{"compound": "amorphous SiO2 with 4.1 OH per nm², carrying the product of O-H* + RuCp2 → O-Ru(C5H5)* + CpH", "system": "reaction Ru(C5H5)* + H2 → RuH* + CpH, A = 1.45 nm², P = 10 Pa", "method": "transition-state theory on ωB97M-V//r2SCAN+rVV10", "remark": "not checked against measurements; a lower path may exist; a structure isn't fully relaxed; one patch of a glass that a learned potential made; the precursor's own reaction is doubtful; the slab has a lower form", "Arrhenius activation energy of the surface reaction starting from the adsorbed state at 250 °C [eV]": 1.56, "log10 of the surface reaction rate constant relative to the adsorbed state, k in s⁻¹, T = 250 °C": -2.6, "log10(k_rev/s⁻¹) at 250 °C": 5.3, "lg(r_f / s⁻¹) per site, reverse reaction excluded, T = 250 °C": -9.8}